Computed values

r2SCAN gives the complex formed by a C-for-N substitution and a Zn-for-Al substitution in aluminium nitride (charge 0, atom: C with 3 Al at 1.94 Å and 1 Zn at 2.24 Å, part of the defect) (remark: the ground state's spin is unsure) a ground-state q_Bader(C) of -1.93 e. DD-r²SCAN predicts that a W-for-Hf substitution in hafnium(IV) oxide in Pca2₁ (net spin 3 μB at charge -1 and 2 μB at charge -2) (remark: one charge is never the lowest (negative U)) has a (2-/-) charge transition level above the VBM of 5.78 eV and a (2-/-) charge transition level below the CBM of 1.09 eV. HSE06 on r²SCAN geometries predicts that an In atom (bonded to 6 O at 2.15 to 2.26 Å) in amorphous In-Ga-Zn-O (In:Ga:Zn = 5:1:3) (defect-free, quenched sample 6) (remark: such values missed their lab check, which had only other elements; a learned potential made the glass; the sign means little, as η is near 1) has a ¹¹⁵In C_Q of -121 MHz. binary-encounter-Bethe (BEB) theory on G0W0 levels//ωB97X-D3(BJ) predicts that gaseous SeEtF (name: ethylfluoroselenium) (remark: not checked against measurements) has a rate coefficient for ionization by electron impact (Maxwell–Boltzmann distribution, k_BT_e = 2 eV) of 3.3e-16 m³/s, a rate coefficient for ionization by electron impact (Maxwell–Boltzmann distribution, k_BT_e = 3 eV) of 2.4e-15 m³/s, a rate coefficient for ionization by electron impact (Maxwell–Boltzmann distribution, k_BT_e = 5 eV) of 1.5e-14 m³/s and a rate coefficient for ionization by electron impact (Maxwell–Boltzmann distribution, k_BT_e = 10 eV) of 7.5e-14 m³/s. HISS gives N on O's site near the interface of amorphous HfO2 on amorphous InGaZn4O7 (1.9 Å into the amorphous InGaZn4O7 from interface 2, at a site bonded to 1 Ga + 1 In + 2 Zn) (remark: one site in one model; a nearby site is lower; a lower state of another sort isn't counted; includes a wider rearrangement of the stack; not converged with the cell's size; the same calculation in HSE06 missed its lab check) a Hubbard U of the defect level, U_eff, with q = +4 as the middle charge state of -0.20 eV and a Hubbard U of the defect level, U_eff, with q = +3 as the middle charge state of 1.24 eV. HISS predicts that F_O in amorphous Ga-Zn oxide (Ga:Zn = 1:5) (at an O site originally bonded to Zn at 1.89 Å, Zn at 1.94 Å, Zn at 1.96 Å, Zn at 2.19 Å) (remark: a learned potential made the glass; not checked against measurements; one site in one model) has a Fermi level, counted upwards from the conduction band minimum, at which the ion takes two electrons and parts into a neutral O vacancy and a distant ion (charge +1) of -0.29 eV. ωB97M-V/SMD//B3LYP-D4 predicts that the HF₂⁻-mediated aqueous cleavage of the Ge-Ge bond of GeH-Ge at a cage corner, in a ten-atom germanium cluster model capped with H mimicking a (111) face (3 further explicit waters, etchant at 1 mol/L, direct path with no adduct) (remark: this method missed its lab check; the change with temperature is unreliable; rough, as its top isn't a saddle; ωB97M-V's barriers for Ge and SiGe are far above those from measured etch rates) has a largest free energy barrier at 80 °C measured from the reactants or any preceding minimum of 158.0 kJ/mol and a per-bond log10 TST rate (rate in s⁻¹) for 1 M etchant at T = 80 °C of -10.5. RPBE on rescaled r²SCAN geometries predicts that a free-standing 0.44 nm diameter [110] nanowire of Mo3Al in Pm-3n (7 atoms per repeat, as Al2Mo5) (remark: functionals differ widely on its moments) has a largest atomic moment, m_max of 0.84 μB, a min. on-site moment μ_min (negative if antiparallel to μ_max) of -0.65 μB and a Σμ_i over all atoms in the 7-atom cell of 0.09 μB. r2SCAN predicts that an O atom (bonded to 1 Ga and 2 Zn; 3.79 Å from the defect) at interstitial H (charge -1; as H on metal; nearest metals Ga at 1.5 Å, Ga at 2.7 Å, Ga at 2.8 Å, Ga at 3.2 Å and Zn at 3.3 Å) in reduced-density amorphous InGaZnO₄ (ρ = 5.53 g cm⁻³) (remark: such values missed their lab check; a learned potential made the glass; usually not the lowest form at this charge; includes a lasting rearrangement of the glass) has a ¹⁷O quadrupolar coupling constant C_Q of 5.19 MHz and a η_Q of 0.17. HISS predicts that Hf on Ga's site next to a vacancy of O in β-Ga2O3 in C2/m (on the Ga site with 6 O neighbours at a mean 2.00 Å and the O site with 4 Ga neighbours at a mean 2.01 Å, net spin 1 μB at charge +2 and 0 μB at charge +1, in a metastable form at charge +2 and +1) (remark: one charge is never the lowest (negative U); the pair isn't bound at some charges; such barriers missed their lab check, and real ones can be far lower) has an E_b (Marcus), electron capture, q = +2 of 0.20 eV. TASK on r²SCAN geometries predicts that sulfur-doped c-BN (F-43m) (S on 1.56% of N sites, 1.3×10²¹ S atoms per cm³) (periodic array of neutral dopants, at the undoped r2SCAN lattice, no spin-orbit coupling) (remark: not checked against measurements) has a doping-induced valence band edge shift (aligned at the host cores) of 0.010 eV, an unfolded weight at the valence band edge E_v of 99 %, a S-projected weight of the valence-band edge of 2.1 %, a host-core-aligned shift of the conduction band minimum (CBM) with doping of -0.169 eV, a conduction-band-edge spectral weight after doping of 98 % and a proportion of the CBM wavefunction residing on S of 5.1 %. HSE06 gives an extra carbon atom in an interstitial position near the SiO₂/SiC(11̄00) boundary (4H polytype) (5.1 Å into the amorphous SiO2 from interface 2, bonded to 1 O + 1 Si at charge +2, bonded to 1 O + 2 Si at charge -2) (remark: one site in one model; one charge is only metastable; includes a wider rearrangement of the stack; its depth differs with its charge; this method missed its lab check) a 0/-1 trap level above the valence band edge of 4H-SiC of 3.63 eV, an ε(0/-1) relative to the conduction band minimum of 4H-SiC, measured downward of -0.50 eV, an E(0/-1) − E_V, with E_V of amorphous SiO₂ of 5.99 eV, a trap level (0/-1) below E_C of a-SiO₂ of 1.48 eV, a -1/-2 trap level above the valence band edge of 4H-SiC of 4.61 eV and an ε(-1/-2) relative to the conduction band minimum of 4H-SiC, measured downward of -1.48 eV.